{"compound": "K2NaGaP2", "space_group": "No. 72", "method": "r²SCAN+rVV10", "bulk modulus B_0 [GPa]": 29}